Relaxed structures from a DFT study of SiH4 adsorbed on Si-terminated tetragonal MoSi2(112) precovered with 16.9 F per nm²

They can include metastable forms and reference structures, such as a clean host or a free molecule. Learned potentials proposed many of the starting structures, and made any amorphous part.

A slab (F21H4Mo24Si61), relaxed in rev-vdW-DF2 with the first 48 atoms held:
110
Lattice="12.8556 0 0 -3.222 9.6417 0 0 0 27.5" pbc="T T F"
Si 3.178 3.18 6
Si 9.606 3.18 6
Si -0.039 6.394 6
Si 6.389 6.394 6
Si 3.172 9.608 6
Si 9.6 9.608 6
Si 5.609 2.397 6.673
Si 12.036 2.397 6.673
Si 2.392 5.611 6.673
Si 8.82 5.611 6.673
Si -0.825 8.825 6.673
Si 5.603 8.825 6.673
Mo 1.581 1.583 7.321
Mo 8.009 1.583 7.321
Mo 4.793 4.797 7.321
Mo 11.22 4.797 7.321
Mo 1.576 8.011 7.321
Mo 8.004 8.011 7.321
Si 3.982 0.769 7.968
Si 10.41 0.769 7.968
Si 0.765 3.983 7.968
Si 7.193 3.983 7.968
Si 3.977 7.197 7.968
Si 10.404 7.197 7.968
Si 3.196 3.199 8.641
Si 9.624 3.199 8.641
Si -0.02 6.413 8.641
Si 6.407 6.413 8.641
Si 3.191 9.627 8.641
Si 9.619 9.627 8.641
Mo 5.597 2.385 9.289
Mo 12.024 2.385 9.289
Mo 2.38 5.599 9.289
Mo 8.808 5.599 9.289
Mo -0.836 8.813 9.289
Mo 5.591 8.813 9.289
Si 1.57 1.571 9.937
Si 7.997 1.571 9.937
Si 4.781 4.785 9.937
Si 11.209 4.785 9.937
Si 1.564 7.999 9.937
Si 7.992 7.999 9.937
Si 4 0.787 10.609
Si 10.428 0.787 10.609
Si 0.784 4.001 10.609
Si 7.212 4.001 10.609
Si 3.995 7.215 10.609
Si 10.423 7.215 10.609
Mo 3.16 3.167 11.237
Mo -0.035 6.391 11.215
Mo 3.173 9.598 11.228
Mo 9.6 9.605 11.213
Mo 9.607 3.199 11.267
Mo 6.38 6.399 11.263
Si -0.813 8.745 11.91
Si 5.539 2.339 12.016
Si 12.001 2.383 11.965
Si 8.781 5.627 11.989
Si 5.569 8.783 12.033
Si 2.306 5.529 12.057
Si 7.962 1.559 12.435
Si 4.745 4.794 12.427
Si 1.595 8.008 12.426
Si 1.539 1.562 12.514
Si -1.581 4.848 12.488
Si 8.038 8.051 12.513
Mo -2.406 7.225 13.131
Mo 3.995 0.745 13.242
Mo 10.457 0.826 13.196
Mo 7.221 4.05 13.185
Mo 0.755 3.951 13.274
Mo 3.988 7.255 13.251
Si 9.573 9.58 13.728
Si 9.376 2.932 13.753
Si 5.885 5.878 14.173
Si -0.516 6.019 14.376
Si 2.477 8.925 14.448
Si 2.577 2.377 14.516
Si -1.022 9.044 14.513
F 0.672 7.055 14.922
F 9.251 0.139 15.048
F 6.134 3.191 14.985
Si 8.515 5.092 15.023
F 9.327 6.529 15.049
Si 5.337 1.735 15.076
F 9.99 4.129 15.085
Si 2.072 4.928 15.123
F 3.069 6.249 15.067
Si 5.366 8.267 15.092
F -0.365 2.985 15.17
F 6.907 7.552 15.186
F 6.822 0.935 15.275
F 3.492 3.876 15.297
Si 11.534 1.651 15.399
F 5.519 5.553 15.728
F -1.036 5.597 15.849
F 2.005 2.003 15.977
F 2.235 8.604 16.007
F -1.062 8.858 16.104
F 12.427 0.663 16.311
F 10.476 2.107 16.512
F 8.096 4.922 16.541
F 4.828 1.808 16.58
F 1.629 4.947 16.643
F 4.891 8.197 16.602
H 9.941 7.304 17.694
H 7.671 8.153 17.854
Si 8.904 7.826 18.628
H 9.406 9.056 19.299
H 8.579 6.786 19.642

A slab (F21H4Mo24Si61), relaxed in rev-vdW-DF2 with the first 48 atoms held:
110
Lattice="12.8556 0 0 -3.222 9.6417 0 0 0 27.5" pbc="T T F"
Si 3.178 3.18 6
Si 9.606 3.18 6
Si -0.039 6.394 6
Si 6.389 6.394 6
Si 3.172 9.608 6
Si 9.6 9.608 6
Si 5.609 2.397 6.673
Si 12.036 2.397 6.673
Si 2.392 5.611 6.673
Si 8.82 5.611 6.673
Si -0.825 8.825 6.673
Si 5.603 8.825 6.673
Mo 1.581 1.583 7.321
Mo 8.009 1.583 7.321
Mo 4.793 4.797 7.321
Mo 11.22 4.797 7.321
Mo 1.576 8.011 7.321
Mo 8.004 8.011 7.321
Si 3.982 0.769 7.968
Si 10.41 0.769 7.968
Si 0.765 3.983 7.968
Si 7.193 3.983 7.968
Si 3.977 7.197 7.968
Si 10.404 7.197 7.968
Si 3.196 3.199 8.641
Si 9.624 3.199 8.641
Si -0.02 6.413 8.641
Si 6.407 6.413 8.641
Si 3.191 9.627 8.641
Si 9.619 9.627 8.641
Mo 5.597 2.385 9.289
Mo 12.024 2.385 9.289
Mo 2.38 5.599 9.289
Mo 8.808 5.599 9.289
Mo -0.836 8.813 9.289
Mo 5.591 8.813 9.289
Si 1.57 1.571 9.937
Si 7.997 1.571 9.937
Si 4.781 4.785 9.937
Si 11.209 4.785 9.937
Si 1.564 7.999 9.937
Si 7.992 7.999 9.937
Si 4 0.787 10.609
Si 10.428 0.787 10.609
Si 0.784 4.001 10.609
Si 7.212 4.001 10.609
Si 3.995 7.215 10.609
Si 10.423 7.215 10.609
Mo 3.161 3.167 11.237
Mo -0.035 6.39 11.215
Mo 3.173 9.597 11.228
Mo 9.6 9.605 11.213
Mo 9.606 3.199 11.267
Mo 6.38 6.399 11.263
Si -0.813 8.745 11.91
Si 5.539 2.339 12.017
Si 12.001 2.383 11.965
Si 8.781 5.627 11.989
Si 5.569 8.783 12.034
Si 2.306 5.529 12.057
Si 7.961 1.559 12.436
Si 4.745 4.794 12.427
Si 1.595 8.008 12.426
Si 1.539 1.563 12.515
Si -1.581 4.848 12.487
Si 8.038 8.052 12.513
Mo -2.406 7.225 13.131
Mo 3.995 0.745 13.242
Mo 10.457 0.826 13.196
Mo 7.22 4.05 13.185
Mo 0.755 3.951 13.273
Mo 3.988 7.255 13.251
Si 9.574 9.58 13.728
Si 9.376 2.932 13.753
Si 5.884 5.877 14.175
Si -0.516 6.02 14.376
Si 2.475 8.924 14.448
Si 2.578 2.376 14.516
Si -1.022 9.044 14.513
F 0.673 7.055 14.923
F 9.251 0.139 15.049
F 6.134 3.191 14.986
Si 8.515 5.093 15.024
F 9.328 6.528 15.048
Si 5.338 1.734 15.077
F 9.989 4.129 15.086
Si 2.071 4.927 15.123
F 3.068 6.249 15.067
Si 5.365 8.267 15.093
F -0.365 2.985 15.17
F 6.906 7.551 15.188
F 6.823 0.937 15.277
F 3.492 3.875 15.297
Si 11.533 1.651 15.399
F 5.517 5.553 15.73
F -1.036 5.598 15.848
F 2.004 2.003 15.977
F 2.235 8.604 16.008
F -1.06 8.858 16.104
F 12.427 0.664 16.311
F 10.475 2.107 16.513
F 8.095 4.924 16.542
F 4.827 1.808 16.581
F 1.629 4.946 16.643
F 4.889 8.198 16.602
H 9.879 7.368 17.671
H 7.611 8.213 17.875
Si 8.853 7.871 18.628
H 9.363 9.087 19.317
H 8.541 6.809 19.623

A slab (F21H4Mo24Si61), relaxed in rev-vdW-DF2 with the first 48 atoms held:
110
Lattice="12.8556 0 0 -3.222 9.6417 0 0 0 27.5" pbc="T T F"
Si 3.178 3.18 6
Si 9.606 3.18 6
Si -0.039 6.394 6
Si 6.389 6.394 6
Si 3.172 9.608 6
Si 9.6 9.608 6
Si 5.609 2.397 6.673
Si 12.036 2.397 6.673
Si 2.392 5.611 6.673
Si 8.82 5.611 6.673
Si -0.825 8.825 6.673
Si 5.603 8.825 6.673
Mo 1.581 1.583 7.321
Mo 8.009 1.583 7.321
Mo 4.793 4.797 7.321
Mo 11.22 4.797 7.321
Mo 1.576 8.011 7.321
Mo 8.004 8.011 7.321
Si 3.982 0.769 7.968
Si 10.41 0.769 7.968
Si 0.765 3.983 7.968
Si 7.193 3.983 7.968
Si 3.977 7.197 7.968
Si 10.404 7.197 7.968
Si 3.196 3.199 8.641
Si 9.624 3.199 8.641
Si -0.02 6.413 8.641
Si 6.407 6.413 8.641
Si 3.191 9.627 8.641
Si 9.619 9.627 8.641
Mo 5.597 2.385 9.289
Mo 12.024 2.385 9.289
Mo 2.38 5.599 9.289
Mo 8.808 5.599 9.289
Mo -0.836 8.813 9.289
Mo 5.591 8.813 9.289
Si 1.57 1.571 9.937
Si 7.997 1.571 9.937
Si 4.781 4.785 9.937
Si 11.209 4.785 9.937
Si 1.564 7.999 9.937
Si 7.992 7.999 9.937
Si 4 0.787 10.609
Si 10.428 0.787 10.609
Si 0.784 4.001 10.609
Si 7.212 4.001 10.609
Si 3.995 7.215 10.609
Si 10.423 7.215 10.609
Mo 3.166 3.173 11.241
Mo 9.593 3.182 11.23
Mo -0.035 6.389 11.231
Mo 6.389 6.397 11.241
Mo 3.169 9.607 11.226
Mo 9.611 9.614 11.275
Si -0.822 8.755 11.913
Si 5.541 8.793 11.94
Si 5.542 2.354 12.019
Si 11.952 2.397 11.995
Si 8.798 5.541 12.025
Si 2.349 5.537 12.05
Si 1.569 1.593 12.448
Si 7.973 1.616 12.429
Si 1.624 8.007 12.431
Si 7.99 7.968 12.429
Si -1.606 4.816 12.47
Si 4.812 4.821 12.469
Mo 3.971 0.742 13.232
Mo 10.379 0.777 13.204
Mo 7.214 4.031 13.242
Mo -2.384 7.242 13.172
Mo 4.021 7.257 13.192
Mo 0.778 3.974 13.267
Si 9.349 9.319 13.796
Si -0.497 5.937 14.33
Si 5.962 6.02 14.288
Si 2.555 2.381 14.449
Si 9.009 2.492 14.386
Si 2.676 9.012 14.391
Si -0.639 8.695 14.552
Si 5.776 8.733 14.573
F 6.045 3.187 15.014
F 3.058 6.305 15.021
F 9.439 6.456 15.031
F 0.55 7.234 14.953
F 7.011 7.377 14.984
Si 5.21 1.754 15.071
F -0.391 2.984 15.072
F 10.025 4.066 15.143
Si 2.151 4.925 15.098
Si 8.592 5.027 15.052
F 6.738 0.877 15.153
Si 11.531 1.613 15.187
F 3.556 3.943 15.279
F 0.081 0.556 15.426
F -0.971 5.568 15.831
F 5.492 5.638 15.788
F 8.576 2.254 15.927
F 2.363 8.569 15.917
F 2.053 2.076 15.952
F -0.97 8.855 16.115
F 5.443 8.961 16.129
F 4.823 1.738 16.608
F 1.663 4.981 16.606
F 8.136 5.023 16.572
F 11.096 1.663 16.708
H 8.526 8.263 17.062
H 10.304 6.952 18.056
Si 9.291 8.011 18.32
H -2.894 9.275 18.731
H 8.338 7.563 19.372

A slab (F21H4Mo24Si61), relaxed in rev-vdW-DF2 with the first 48 atoms held:
110
Lattice="12.8556 0 0 -3.222 9.6417 0 0 0 27.5" pbc="T T F"
Si 3.178 3.18 6
Si 9.606 3.18 6
Si -0.039 6.394 6
Si 6.389 6.394 6
Si 3.172 9.608 6
Si 9.6 9.608 6
Si 5.609 2.397 6.673
Si 12.036 2.397 6.673
Si 2.392 5.611 6.673
Si 8.82 5.611 6.673
Si -0.825 8.825 6.673
Si 5.603 8.825 6.673
Mo 1.581 1.583 7.321
Mo 8.009 1.583 7.321
Mo 4.793 4.797 7.321
Mo 11.22 4.797 7.321
Mo 1.576 8.011 7.321
Mo 8.004 8.011 7.321
Si 3.982 0.769 7.968
Si 10.41 0.769 7.968
Si 0.765 3.983 7.968
Si 7.193 3.983 7.968
Si 3.977 7.197 7.968
Si 10.404 7.197 7.968
Si 3.196 3.199 8.641
Si 9.624 3.199 8.641
Si -0.02 6.413 8.641
Si 6.407 6.413 8.641
Si 3.191 9.627 8.641
Si 9.619 9.627 8.641
Mo 5.597 2.385 9.289
Mo 12.024 2.385 9.289
Mo 2.38 5.599 9.289
Mo 8.808 5.599 9.289
Mo -0.836 8.813 9.289
Mo 5.591 8.813 9.289
Si 1.57 1.571 9.937
Si 7.997 1.571 9.937
Si 4.781 4.785 9.937
Si 11.209 4.785 9.937
Si 1.564 7.999 9.937
Si 7.992 7.999 9.937
Si 4 0.787 10.609
Si 10.428 0.787 10.609
Si 0.784 4.001 10.609
Si 7.212 4.001 10.609
Si 3.995 7.215 10.609
Si 10.423 7.215 10.609
Mo -0.044 6.394 11.201
Mo 6.39 6.381 11.235
Mo 3.164 9.592 11.23
Mo 9.589 9.613 11.238
Mo 3.194 3.185 11.289
Mo 9.596 3.189 11.255
Si 2.386 5.572 11.879
Si 5.585 2.299 12.028
Si 11.997 2.389 12.004
Si 8.785 5.572 12.049
Si -0.9 8.825 11.971
Si 5.545 8.77 12.016
Si 8.005 1.576 12.441
Si 7.986 8.011 12.434
Si 1.56 1.581 12.487
Si 4.809 4.792 12.451
Si -1.609 4.851 12.502
Si 1.514 7.994 12.499
Mo 0.804 4.038 13.103
Mo 3.988 0.744 13.222
Mo 10.459 0.845 13.211
Mo 3.976 7.171 13.225
Mo -2.408 7.281 13.231
Mo 7.204 4.022 13.259
Si -0.074 6.381 13.714
Si 2.911 2.967 13.883
Si 9.071 9.087 14.228
Si 9.118 2.638 14.255
Si 5.698 5.72 14.452
Si 2.18 5.861 14.49
Si 2.571 8.822 14.47
Si 11.871 1.925 15.039
F -0.276 3.433 15.011
F 6.124 9.55 14.989
Si 5.254 1.7 15.119
F 6.209 3.042 15.089
Si 8.548 5.009 15.101
F 9.357 6.446 15.116
Si 5.249 8.151 15.075
F -0.303 9.485 15.1
F 6.704 0.665 15.244
F 0.501 1.152 15.206
F 10.067 4.176 15.185
F 3.532 3.481 15.325
F 6.69 7.183 15.286
Si -1.258 8.16 15.42
F 8.534 8.841 15.739
F 8.665 2.248 15.767
F 5.286 5.266 15.942
F 2.008 8.444 15.936
F 2.13 5.674 16.079
F -0.326 7.075 16.189
F 11.323 1.913 16.529
F 4.817 1.599 16.637
F 8.063 4.938 16.608
F 4.782 8.216 16.591
F -2.032 8.688 16.707
H 0.221 4.232 17.708
H 10.834 5.161 17.711
Si -0.862 4.784 18.57
H -0.368 5.992 19.284
H 11.557 3.75 19.548

A slab (F21H4Mo24Si61), relaxed in rev-vdW-DF2 with the first 48 atoms held:
110
Lattice="12.8556 0 0 -3.222 9.6417 0 0 0 27.5" pbc="T T F"
Si 3.178 3.18 6
Si 9.606 3.18 6
Si -0.039 6.394 6
Si 6.389 6.394 6
Si 3.172 9.608 6
Si 9.6 9.608 6
Si 5.609 2.397 6.673
Si 12.036 2.397 6.673
Si 2.392 5.611 6.673
Si 8.82 5.611 6.673
Si -0.825 8.825 6.673
Si 5.603 8.825 6.673
Mo 1.581 1.583 7.321
Mo 8.009 1.583 7.321
Mo 4.793 4.797 7.321
Mo 11.22 4.797 7.321
Mo 1.576 8.011 7.321
Mo 8.004 8.011 7.321
Si 3.982 0.769 7.968
Si 10.41 0.769 7.968
Si 0.765 3.983 7.968
Si 7.193 3.983 7.968
Si 3.977 7.197 7.968
Si 10.404 7.197 7.968
Si 3.196 3.199 8.641
Si 9.624 3.199 8.641
Si -0.02 6.413 8.641
Si 6.407 6.413 8.641
Si 3.191 9.627 8.641
Si 9.619 9.627 8.641
Mo 5.597 2.385 9.289
Mo 12.024 2.385 9.289
Mo 2.38 5.599 9.289
Mo 8.808 5.599 9.289
Mo -0.836 8.813 9.289
Mo 5.591 8.813 9.289
Si 1.57 1.571 9.937
Si 7.997 1.571 9.937
Si 4.781 4.785 9.937
Si 11.209 4.785 9.937
Si 1.564 7.999 9.937
Si 7.992 7.999 9.937
Si 4 0.787 10.609
Si 10.428 0.787 10.609
Si 0.784 4.001 10.609
Si 7.212 4.001 10.609
Si 3.995 7.215 10.609
Si 10.423 7.215 10.609
Mo 3.166 3.172 11.241
Mo 9.593 3.182 11.229
Mo -0.035 6.388 11.231
Mo 6.39 6.399 11.243
Mo 3.169 9.607 11.225
Mo 9.611 9.614 11.273
Si -0.822 8.755 11.913
Si 5.541 8.795 11.941
Si 5.542 2.354 12.02
Si 11.951 2.397 11.995
Si 8.8 5.542 12.024
Si 2.347 5.537 12.052
Si 1.568 1.59 12.449
Si 7.973 1.617 12.429
Si 1.624 8.007 12.431
Si 7.991 7.97 12.432
Si -1.606 4.816 12.471
Si 4.81 4.82 12.468
Mo 3.971 0.741 13.231
Mo 10.378 0.777 13.203
Mo 7.216 4.032 13.239
Mo -2.384 7.242 13.173
Mo 4.021 7.258 13.192
Mo 0.777 3.971 13.267
Si 9.352 9.322 13.795
Si -0.498 5.934 14.332
Si 5.971 6.027 14.269
Si 9.009 2.497 14.383
Si 2.674 9.012 14.394
Si 2.551 2.377 14.451
Si -0.639 8.696 14.553
Si 5.777 8.734 14.576
F 0.551 7.23 14.949
F 6.044 3.188 15.01
F 3.058 6.298 15.021
F 9.436 6.465 15.041
F 7.012 7.388 15
Si 5.209 1.756 15.071
F -0.387 2.959 15.077
F 10.025 4.071 15.14
Si 2.147 4.921 15.102
Si 8.592 5.031 15.053
F 6.735 0.876 15.155
Si 11.52 1.599 15.201
F 3.547 3.934 15.292
F 0.033 0.506 15.477
F -0.973 5.568 15.832
F 5.495 5.629 15.764
F 2.036 2.058 15.945
F 8.569 2.26 15.921
F 2.358 8.568 15.919
F -0.97 8.848 16.115
F 5.441 8.972 16.129
F 4.82 1.741 16.607
F 1.649 4.978 16.606
F 8.131 5.021 16.57
F 11.066 1.669 16.715
H 3.777 6.918 17.914
H 4.431 4.611 18.329
H 6.032 6.412 18.679
Si 4.598 6.023 18.777
H 4.143 6.147 20.19
